rev-vdW-DF2 predicts that Cu(110) with one Cu atom 3.7 Å below the surface replaced by Mo has a vertical position of Mo above the clean surface's outermost atoms of -3.71 angstrom, a deviation of the molybdenum atom from the regular lattice position of 0.03 angstrom, a nearest-neighbor Mo–Cu distance of 2.57 angstrom, a q_Bader(Mo) of 0.49 e and a maximal displacement magnitude among host atoms of 0.11 angstrom.